cubic Ti3InN4 (No. 221) was studied in DFT (LDA), where its DOS within ~0.4 eV of EF equals 0.461 states/eV per atom.

Within DFT-PBE, Sn(C) (site 2 of 3) in monoclinic SiC (No. 5) (substitution level 1/15) (remark: doubtful: the average over energy may be far from the value at the Fermi level itself, and can even change the other way) is found to have a DOS within ~0.4 eV of EF of 0.136 states/eV per atom.

Ta3NbSe8 (P-6m2) was studied in PBE+D3(BJ), where its DOS within ~0.4 eV of EF equals 0.544 states/eV per atom.

NbWS2Se2 (P3m1) was studied in DFT (LDA) (remark: doubtful), where its DOS within ~0.4 eV of EF equals 0.382 states/eV per atom.

Within DFT-r2SCAN, cubic NiSe2 (No. 205) is found to have a DOS within ~0.4 eV of EF of 0.586 states/eV per atom.

1T'-TaTe2 (C2/m) was studied in DFT-PBE, where its DOS within ~0.4 eV of EF equals 0.362 states/eV per atom.

Within DFT-PBE, trigonal ZrTi2N3 (No. 164) is found to have a DOS within ~0.4 eV of EF of 0.376 states/eV per atom.

Within DFT-PBE, La substituting for Sr in SrPd2Ge2 (I4/mmm) (1 in 5) is found to have a DOS within ~0.4 eV of EF of 0.566 states/eV per atom.

A neutral Ag vacancy in Li3Ag (Fm-3m) (32-atom cell) was studied in LAK, where its DOS within ~0.4 eV of EF equals 0.338 states/eV per atom.

hexagonal Be2YN2Br (No. 187) was studied in DFT-PBEsol (remark: doubtful), where its DOS within ~0.4 eV of EF equals 0.211 states/eV per atom.

Pt2Bi3 (P63/mmc) was studied in DFT (LDA), where its DOS within ~0.4 eV of EF equals 0.486 states/eV per atom.

Within DFT-r2SCAN, a neutral B vacancy (site 1 of 3) in ThTiB4 (Cmmm) (24-atom cell) is found to have a DOS within ~0.4 eV of EF of 0.356 states/eV per atom.